Simulation summary

the aqueous cleavage of the Sn-O bond of Sn(CH3)(OH)2-OSn(OH)2CH3 (a cluster model of a tin-oxo resist) by water (helped by NH3), 3 further explicit waters, etchant at 1 mol/L, hydrolysis / ωB97M-V/SMD//B3LYP-D4 (remark: this method missed its lab check; the metal has fewer neighbors than in many solids, so may react far more easily than its film; the metal may hold too few waters; ωB97M-V's barriers on metals are below measured ones; forms with a further bridge, which can be much lower, were left out) / largest free energy barrier at 25 °C measured from the reactants or any preceding minimum: 33.3 kJ mol⁻¹ / log10 k (Eyring, per bond, k in s⁻¹, 25 °C, 1 M etchant): 7.0